Simulation summary

cyclo[C(CH$_{2}$CH$_{3}$)(O)CHCHCHCH]* → EtCp* + O* on Mo(110) | RPBE//rev-vdW-DF2 | reaction barrier measured from the adsorbed reactant 0.28 eV
surface reaction Si$_{2}$H$_{6}$* → SiH$_{3}$SiH$_{2}$* + H* over Ru(0001) in the presence of 1.9 adsorbed acac groups per nm², 1.59 nm² cell, acac: acetylacetonate | optB88-vdW//rev-vdW-DF2 (remark: the same calculation in rev-vdW-DF2 missed its lab check on clean surfaces' barriers; an adsorbate has partly split; it may split as it lands) | reaction barrier measured from the adsorbed reactant 0.01 eV